Calculated properties

wurtzite GaN (P63mc), Li on Ga's site next to interstitial F, charge -2, spin 1/2, about Cs symmetry, nucleus: Ga with 4 N at 1.93 to 1.98 Å, 1.93 Å from the atom with the most spin, mean of 2 alike; r2SCAN on HSE06 geometries (remark: the isotropic part lacks core polarization; in a test radical the isotropic part was over 25% off the all-electron value); isotropic hyperfine parameter a(⁶⁹Ga) -78.7 MHz; dipolar hyperfine coupling T(⁶⁹Ga) (A∥ = A_iso + 2T) -2.16 MHz
zinc-blende gallium monophosphide (F-43m), N dopant on a P site adjacent to a S dopant on a P site, charge 0, spin 1/2, about Cs symmetry, nucleus: Ga with 3 P at 2.34 to 2.35 Å and 1 S at 2.40 Å, 4.31 Å from the atom with the most spin; r2SCAN on HSE06 geometries (remark: this charge is never the stable one; the isotropic part lacks core polarization; in a test radical the isotropic part was over 25% off the all-electron value); isotropic hyperfine parameter a(⁶⁹Ga) 204 MHz; dipolar hyperfine coupling T(⁶⁹Ga) (A∥ = A_iso + 2T) 7.76 MHz